Computed values

| formula | system | functional | theoretical smallest direct gap [eV] |
|---|---|---|---|
| HP3-SiS2 | -1.6% biaxial strain parallel to (100) | DFT (r2SCAN) | 3.574 |